Simulation summary

| Crystal | Symmetry | System | Method | Remark | Result |
|---|---|---|---|---|---|
| CaRhGa₃ | I4mm | - | rMS-RPBEl | - | density of states within about 0.4 eV of the Fermi level 0.462 states/eV per atom |
| LaY₂In₉ | P4/mmm | scandium incorporated on the yttrium sublattice, 1 of 4 replaced | hybrid DFT (HSE06) | - | density of states within about 0.4 eV of the Fermi level 0.378 states/eV per atom |
| Zr₅Al₃ | I4/mcm | (101) surface, film thickness 4.8 Å | DFT (r2SCAN) | - | surface energy 1.71 J/m2 |
| WCo8 | I4/mmm | (001) surface, 3.5 Å film | HSEsol | doubtful: it includes the strain energy of another functional's geometry | surface energy 2.41 J/m2 |
| SrMg₂O₃ | Immm | (010) surface, film thickness 4.1 Å | HISS+SOC | - | theoretical band gap 5.07 eV |
| ScTiCo₂ | P4/mmm | (110) surface, film thickness 8.4 Å | DFT (r2SCAN) | doubtful | mean distance to the nearest neighbour 2.513 Å; distance between the film's outermost nuclei 6.830 Å; shortest distance between two atoms 2.425 Å |
| SrPd4Si4 | I4/m | - | PET-OMat-S (machine-learned potential) | - | elastic constant C44 23.20 GPa; Poisson's ratio (Hill average) 0.396; longitudinal speed of sound in a polycrystal 4.615 km/s; transverse speed of sound in a polycrystal 1.912 km/s; elastic Debye temperature 245.0 K |
| Cu₂Sn₃Pb | Pn3̄m | - | DFT-PBEsol | - | bulk modulus 71 GPa |